{"compound": "[CoCl₆]³⁻ trianion in the aqueous phase", "system": "singlet with an octahedral ligand arrangement", "method": "ωB97M-V/SMD//B3LYP-D4 with no outer waters", "remark": "a closed shell was kept, though an open one is lower", "energy of the highest occupied molecular orbital [eV]": -8.405, "energy of the lowest unoccupied molecular orbital (which may be diffuse) [eV]": -0.007, "solvation free energy (continuum model) [kJ/mol]": -1515.5, "molecular dipole moment referenced to the center of mass [D]": 0.02}
{"compound": "[Cu(CHO₂)(H₂O)₅]+ in aqueous media", "system": "octahedral, doublet, ligand bound by 1 carboxyl O; ligand, in any protonation state: formate", "method": "ωB97M-V/SMD//B3LYP-D4 with no outer waters", "energy of the highest occupied molecular orbital [eV]": -10.559, "energy of the lowest unoccupied molecular orbital (which may be diffuse) [eV]": -0.780, "solvation free energy (continuum model) [kJ/mol]": -359.4, "molecular dipole moment referenced to the center of mass [D]": 13.57}
{"compound": "aqueous species Al(C₂F₃O₂)(H₂O)₅²⁺", "system": "octahedral, singlet, ligand bound by 1 carboxyl O; ligand, in any protonation state: trifluoroacetate", "method": "ωB97M-V/SMD//B3LYP-D4 with no outer waters", "energy of the highest occupied molecular orbital [eV]": -11.464, "energy of the lowest unoccupied molecular orbital (which may be diffuse) [eV]": 0.279, "solvation free energy (continuum model) [kJ/mol]": -1036.0, "molecular dipole moment referenced to the center of mass [D]": 30.59}
{"compound": "triply charged cation [Fe(C₂H₆O₂)(H₂O)₄]³⁺ in water", "system": "octahedral, sextet, ligand bound by 2 alcohol OH, protonated at coordinated alcohol O ×2; ligand, in any protonation state: ethylene glycol", "method": "ωB97M-V/SMD//B3LYP-D4 with no outer waters", "energy of the highest occupied molecular orbital [eV]": -12.019, "energy of the lowest unoccupied molecular orbital (which may be diffuse) [eV]": -2.705, "solvation free energy (continuum model) [kJ/mol]": -1882.7, "molecular dipole moment referenced to the center of mass [D]": 5.00}
{"compound": "aqueous [Zr(OH)6]²⁻", "system": "octahedral, singlet", "method": "ωB97M-V/SMD//B3LYP-D4 with no outer waters", "energy of the highest occupied molecular orbital [eV]": -9.744, "energy of the lowest unoccupied molecular orbital (which may be diffuse) [eV]": 0.831, "solvation free energy (continuum model) [kJ/mol]": -930.7, "molecular dipole moment referenced to the center of mass [D]": 4.74}
{"compound": "neutral complex [Sb(OH)₃] in water", "system": "trigonal-pyramidal geometry, singlet state", "method": "ωB97M-V/SMD//B3LYP-D4 with no outer waters", "energy of the highest occupied molecular orbital [eV]": -9.893, "energy of the lowest unoccupied molecular orbital (which may be diffuse) [eV]": 0.822, "solvation free energy (continuum model) [kJ/mol]": -112.7, "molecular electric dipole moment [D]": 8.41}
{"compound": "hydrated C₉H₆NO⁻ ion in solution", "system": "singlet; ligand, in any protonation state: 8-hydroxyquinolinate", "method": "ωB97M-V/SMD//B3LYP-D4 with no outer waters", "energy of the highest occupied molecular orbital [eV]": -7.036, "energy of the lowest unoccupied molecular orbital (which may be diffuse) [eV]": 0.799, "solvation free energy (continuum model) [kJ/mol]": -272.2, "molecular dipole moment referenced to the center of mass [D]": 12.51}
{"compound": "aqueous [YF6]³⁻", "system": "octahedral, singlet", "method": "ωB97M-V/SMD//B3LYP-D4 with no outer waters", "energy of the highest occupied molecular orbital [eV]": -10.999, "energy of the lowest unoccupied molecular orbital (which may be diffuse) [eV]": 0.958, "solvation free energy (continuum model) [kJ/mol]": -1793.3, "molecular dipole moment referenced to the center of mass [D]": 0.02}
{"compound": "aqueous species In(NH₃)(OH)(H₂O)₄²⁺", "system": "singlet with an octahedral ligand arrangement", "method": "ωB97M-V/SMD//B3LYP-D4 with no outer waters", "energy of the highest occupied molecular orbital [eV]": -10.887, "energy of the lowest unoccupied molecular orbital (which may be diffuse) [eV]": -0.025, "solvation free energy (continuum model) [kJ/mol]": -971.5, "molecular dipole moment referenced to the center of mass [D]": 9.27}
{"compound": "triply charged cation [Hf(OH)(H₂O)₇]³⁺ in water", "system": "dodecahedral ligand environment, total spin 0", "method": "ωB97M-V/SMD//B3LYP-D4 with no outer waters", "energy of the highest occupied molecular orbital [eV]": -11.580, "energy of the lowest unoccupied molecular orbital (which may be diffuse) [eV]": 0.264, "solvation free energy (continuum model) [kJ/mol]": -1907.9, "molecular dipole moment referenced to the center of mass [D]": 10.17}
{"compound": "[Zn(P₂O₇)(H₂O)₄]²⁻ in aqueous solution", "system": "octahedral, singlet, ligand bound by 2 phosphoryl O; ligand, in any protonation state: pyrophosphate", "method": "ωB97M-V/SMD//B3LYP-D4 with no outer waters", "energy of the highest occupied molecular orbital [eV]": -9.387, "energy of the lowest unoccupied molecular orbital (which may be diffuse) [eV]": 0.540, "solvation free energy (continuum model) [kJ/mol]": -1108.4, "molecular dipole moment referenced to the center of mass [D]": 33.16}
{"compound": "[CeF(OH)(H₂O)₅]+ in aqueous media", "system": "distorted capped trigonal prismatic, doublet", "method": "ωB97M-V/SMD//B3LYP-D4 with no outer waters", "energy of the highest occupied molecular orbital [eV]": -8.361, "energy of the lowest unoccupied molecular orbital (which may be diffuse) [eV]": 0.314, "solvation free energy (continuum model) [kJ/mol]": -405.8, "molecular dipole moment referenced to the center of mass [D]": 6.84}